Simulation summary

amorphous InGaZnO4 cooled from the melt at 3 K/ps, O atom (bonded to 2 In and 2 Zn at 1.91 to 2.26 Å), defect-free quenched configuration #8; LAK on r2SCAN geometries (remark: such values missed their lab check; a learned potential made the glass); ¹⁷O QCC (C_Q) -1.76 MHz
α-quartz silicon(IV) oxide (P3221, No. 154), point defect Re(Si), net spin moment: 1 μB for charge +2, 2 μB for charge +1; DFT (r2SCAN) (remark: such values missed their lab check); emission FWHM at 0 K for electron capture in charge state +2 0.62 eV